{"formula": "Zn5CdS2SeTe3", "sg": "Cm", "xc": "PET-OMat-S (machine-learned potential)", "polycrystalline shear wave velocity [km/s]": 2.133, "θD from elastic constants [K]": 238.5}
{"formula": "YNbIr2Sb2 (yttrium niobium iridium antimonide)", "sg": "Pmn2_1", "xc": "PBEsol", "polycrystalline shear wave velocity [km/s]": 2.489, "θD from elastic constants [K]": 299.9}
{"formula": "CuAgHgSiS4", "sg": "I-4", "xc": "r2SCAN", "polycrystalline shear wave velocity [km/s]": 2.048, "θD from elastic constants [K]": 250.0}
{"formula": "SrCa3Au2O4Cl2", "sg": "Pm", "xc": "SevenNet-l3i5 (machine-learned potential)", "polycrystalline shear wave velocity [km/s]": 1.901, "θD from elastic constants [K]": 233.8}